r2SCAN + T-matrix predicts that Fe at the C position (Fe_C) in 4H-SiC (4H, Fe_C(k), q = 0, relaxed to an off-site Fe_i–V_C-like geometry) (remark: not checked against measurements) has a frequency of resonant phonon scattering of 4.2 THz.
r2SCAN + T-matrix gives a N interstitial defect (Nᵢ) in diamond (C) (electrically neutral, paramagnetic with 1 unpaired e⁻) (remark: not checked against measurements; leaves out scattering by the defect's spin or reorientation) a frequency of resonant phonon scattering of 11 THz.